Simulation summary

crystal  space group  functional  remark  net spin moment [Bohr magnetons per atom]
La7B  R-3m  r²SCAN  -  0.00
Ti3Te2  I4/mmm  r²SCAN+rVV10  -  0.00
Ba11Fe6O40As8  C2/m  r²SCAN+U  -  0.00
Ti2In3N5  P-3  r²SCAN  the magnetic order is undecided  0.01
CaY2S4  P2/m  r²SCAN+rVV10  -  0.00
TaHgF6  P-1  rev-vdW-DF2  -  0.00
YAl3Se6  P-1  r²SCAN+rVV10  -  0.00
GaNbO2  R3m  r²SCAN  -  0.00
AgSbTeSe  R3m  r²SCAN+rVV10  -  0.00
Sn4As2Se  R-3m  r²SCAN+rVV10  -  0.00
TiIn12Fe7Cu4O33  P-6  r²SCAN+U  the magnetic order is undecided  0.11
Pd3Ni2  P4132  r²SCAN  -  0.53